Computed values

At the r2SCAN level, ScAl5 in #65 shows a shear modulus μ of 53.5 GPa, a Young modulus of 134 GPa, a Poisson ratio of 0.25, a ρ_calc of 2.96 g/cm^3, a bulk modulus of 90.8 GPa and a universal anisotropy of 0.42.

According to r2SCAN, LaIrPtSi2 in #129 has a shear modulus μ of 87.2 GPa, a Young modulus of 223 GPa, a Poisson ratio of 0.28, a ρ_calc of 10.8 g/cm^3, a bulk modulus of 165 GPa and a universal anisotropy of 0.08.

According to r2SCAN, La2Au2As3 in C2/m has a shear modulus μ of 36.0 GPa, a Young modulus of 93.2 GPa, a Poisson ratio of 0.29, a ρ_calc of 8.80 g/cm^3, a bulk modulus of 73.2 GPa and a universal anisotropy of 0.67.

At the r2SCAN level, LaMgGe in #129 shows a shear modulus μ of 42.5 GPa, a Young modulus of 103 GPa, a Poisson ratio of 0.21, a ρ_calc of 5.26 g/cm^3, a bulk modulus of 59.7 GPa and a universal anisotropy of 0.14.

According to r2SCAN, MnPt4 in #12 has a shear modulus μ of 86.1 GPa, a Young modulus of 230 GPa, a Poisson ratio of 0.34, a ρ_calc of 18.4 g/cm^3, a bulk modulus of 233 GPa and a universal anisotropy of 0.42.

At the r²SCAN+rVV10 level, NbMo2Se4S2 in #160 shows a shear modulus μ of 30.8 GPa, a Young modulus of 77.0 GPa, a Poisson ratio of 0.25, a ρ_calc of 6.05 g/cm^3, a bulk modulus of 39.5 GPa and a universal anisotropy of 4.8.

According to r²SCAN+U, KMn2O(HPO4)(PO4) in P21/m has a shear modulus μ of 34.1 GPa, a Young modulus of 89.9 GPa, a Poisson ratio of 0.32, a ρ_calc of 3.24 g/cm^3, a bulk modulus of 80.3 GPa and a universal anisotropy of 2.5.

At the r²SCAN+U level, CrTiO4 in #14 shows a shear modulus μ of 116 GPa, a Young modulus of 299 GPa, a Poisson ratio of 0.29, a ρ_calc of 4.55 g/cm^3, a bulk modulus of 241 GPa and a universal anisotropy of 1.5.

According to r²SCAN+rVV10, C12H23NO6 in #1 has a shear modulus μ of 5.6 GPa, a Young modulus of 14.7 GPa, a Poisson ratio of 0.30, a ρ_calc of 1.31 g/cm^3, a bulk modulus of 12.2 GPa and a universal anisotropy of 1.6.

At the r2SCAN level, Y4ZnSe3 in #221 shows a shear modulus μ of 43.4 GPa, a Young modulus of 109 GPa, a Poisson ratio of 0.26, a ρ_calc of 5.63 g/cm^3, a bulk modulus of 75.5 GPa and a universal anisotropy of 1.2.

According to r2SCAN, Zr2CuZn in P4/mmm has a shear modulus μ of 24.8 GPa, a Young modulus of 69.6 GPa, a Poisson ratio of 0.40, a ρ_calc of 7.25 g/cm^3, a bulk modulus of 118 GPa and a universal anisotropy of 2.7.

At the r2SCAN level, hexagonal Laves phase GdOs2 shows a shear modulus μ of 49.8 GPa, a Young modulus of 139 GPa, a Poisson ratio of 0.39, a ρ_calc of 16.5 g/cm^3, a bulk modulus of 216 GPa and a universal anisotropy of 0.05.